First-principles data

Formula  Space group  System  Method  Remark  Substitutional energy [eV]
hexagonal NbTa$_2$N$_3$  P-6, no. 174  lead on the tantalum site (Pb$_{Ta}$) (3-fold site), 1 in 12  LAK  doubtful: it includes the strain energy of another functional's geometry  6.07
trigonal AlInSbAs  P3m1, no. 156  zinc on the indium site (Zn$_{In}$) (next to 3 As and 1 Sb), 1 in 9  r²SCAN  doubtful  0.02
NiSi2  Fm-3m  Co substituting for Ni, 1 in 16  PET-OMat-S (machine-learned potential)  -  -0.64
Cs2SeBr6  Fm-3m  Sr substituting for Cs, 1 in 8  GGA-PBEsol  doubtful  -0.96
rhombohedral ZrSiC$_2$  R3m, no. 160  gallium on the silicon site (Ga$_{Si}$), 1 in 7  r²SCAN  -  1.54
MoSi2-type Ti2Zn  I4/mmm  Cu substituting for Zn, 1 in 9  LAK  doubtful: it includes the strain energy of another functional's geometry  0.30
monoclinic Pt$_2$S$_2$SeTe  Pm, no. 6  iodine on the tellurium site (I$_{Te}$), 1 in 4  r2SCAN+rVV10  doubtful: it includes the strain energy of another functional's geometry  0.49
trigonal ordered MoS$_{1.5}$Se$_{0.5}$  P-3m1, no. 164  antimony on the selenium site (Sb$_{Se}$), 1 in 6  r2SCAN+D3(BJ)  -  2.15
ZrAl3  C2/m  Cd substituting for Al (site 3 of 3), 1 in 24  r²SCAN  doubtful: it includes the strain energy of another functional's geometry  0.86
Li4NaF5  I4/mmm  Cd substituting for Li (site 1 of 2), 1 in 20  r²SCAN  -  5.74
spinel Al$_2$CdO$_4$  -  zinc on the cadmium site (Zn$_{Cd}$), 1 in 8  LDA  doubtful: it includes the strain energy of another functional's geometry  -1.33
monoclinic Al$_4$GaInN$_6$  Cm, no. 8  carbon on the nitrogen site (C$_{N}$) (site 1 of 6), 1 in 24  GGA-PBEsol  -  4.75
trigonal TiHf$_2$C$_3$  P-3m1, no. 164  nitrogen on the carbon site (N$_{C}$) (next to 3 Hf and 3 Ti), 1 in 12  PW91  doubtful: it includes the strain energy of another functional's geometry  -2.03
tetragonal ordered Ta$_{0.5}$Nb$_{0.5}$Al$_3$  P4/mmm, no. 123  mercury on the aluminum site (Hg$_{Al}$) (next to 8 Al and 4 Ta), 1 in 24  PET-OMat-S (machine-learned potential)  -  1.52
orthorhombic LiB$_4$Ge  Pmmm, no. 47  zinc on the lithium site (Zn$_{Li}$), 1 in 4  PBE+D3  doubtful: it includes the strain energy of another functional's geometry  1.06
orthorhombic PbSe  Cmcm, no. 63  antimony on the selenium site (Sb$_{Se}$), 1 in 12  PET-OMat-S (machine-learned potential)  doubtful: it includes the strain energy of another functional's geometry  1.78
Sb4Se3Te3  Pm  As substituting for Te (site 1 of 3), 1 in 12  LDA  doubtful: it includes the strain energy of another functional's geometry  0.54
trigonal ordered BiTe$_{0.5}$Se$_{0.5}$  P3m1, no. 156  sulfur on the tellurium site (S$_{Te}$) (site 3 of 3), 1 in 9  SevenNet-0+D3(BJ) (machine-learned potential)  -  -0.31
B1 NaF  -  chlorine on the fluorine site (Cl$_{F}$), 1 in 16  GGA-PBE  doubtful: it includes the strain energy of another functional's geometry  2.44
trigonal Al$_5$GaAs$_6$  P3m1, no. 156  indium on the aluminum site (In$_{Al}$) (site 4 of 5), 1 in 15  SevenNet-0+D3(BJ) (machine-learned potential)  -  0.54
tetragonal Th$_2$SbN$_2$  I4/mmm, no. 139  tin on the antimony site (Sn$_{Sb}$), under -2% of biaxial strain in the (001) plane, 1 in 5  MACE-MPA-0 (machine-learned potential)  -  0.65
rhombohedral Ca$_3$SiO$_5$  -  arsenic on the oxygen site (As$_{O}$) (site 1 of 9), 1 in 15  GGA-PBEsol  -  7.43
tetragonal ordered In$_{0.5}$Al$_{0.5}$Sb  P-4m2, no. 115  sulfur on the antimony site (S$_{Sb}$), 1 in 16  GGA-PBEsol  doubtful: it includes the strain energy of another functional's geometry  -0.57
rock-salt TiN  Fm-3m  C substituting for N, 1 in 16  GGA-PBEsol  -  1.79
Ga2AlAs3  P3m1  Te substituting for As (next to 3 Al and 1 Ga), 1 in 12  PBE+D3(BJ)  doubtful: it includes the strain energy of another functional's geometry  0.93
InZr$_2$N MAX phase  -  germanium on the indium site (Ge$_{In}$), 1 in 8  GGA-PBEsol  -  -0.15
AlB2P3  Cmc21  Ge substituting for Al, 1 in 12  PET-OMat-S (machine-learned potential)  -  1.15
WMoO6  P4cc  Ta substituting for Mo, 1 in 4  r2SCAN+SOC  -  -1.19
trigonal ordered Mg$_{0.25}$Zn$_{0.75}$O  P3m1, no. 156  silver on the magnesium site (Ag$_{Mg}$), 1 in 4  GGA-PBEsol  -  6.43
cubic Cu$_5$Lu  F-43m, no. 216  palladium on the copper site (Pd$_{Cu}$) (16-fold site), 1 in 20  GGA-PBE  -  -1.07
zircon-type HfSiO$_4$  -  tantalum on the hafnium site (Ta$_{Hf}$), 1 in 6  MACE-MPA-0 (machine-learned potential)  -  2.62
monoclinic B$_4$N$_3$P  Cm, no. 8  oxygen on the nitrogen site (O$_{N}$) (site 2 of 3), 1 in 12  GGA-PBE  -  0.22